DFT (PBE) run on TlAlH4 (space group C2/c) finished: min. NN distance for Tl = 2.377 angstrom